DFT results

## tetragonal VTiCrO6 [P4_2nm, no. 102]
r2SCAN+U results
average net Bader charge per Cr atom: 1.94 e
average net Bader charge per Ti atom: 2.40 e
average net Bader charge per V atom: 2.41 e
average net Bader charge per O atom: -1.13 e